When Nb2TiCN2 (I4mm, No. 107) (shear strain of +2.25% between the [001] and [100] directions) is calculated with PET-OMat-S (machine-learned potential), the energy relative to the unstrained cell is 1.884 meV/atom and the shear stress is 2.521 GPa.
When a sheet of VSn3S8 (+1.5% biaxial strain in its plane) is calculated with SevenNet-0 (machine-learned potential), the energy relative to the unstrained cell is 3.566 meV/atom and the mean in-plane stress, positive in tension is 0.967 N/m.
When Ni3Pt3GeSi5 (Pm, No. 6) (shear strain of +2.4% between the [010] and [001] directions) is calculated with SevenNet-0 (machine-learned potential), the energy relative to the unstrained cell is -0.655 meV/atom and the shear stress is -0.379 GPa.
We ran PET-MAD-S 1.6 (machine-learned potential) on AlPO4 (I-4) (+2% biaxial strain in the (001) plane) and found that its energy relative to the unstrained cell is 1.723 meV/atom and its mean in-plane stress, positive in tension is 0.861 GPa.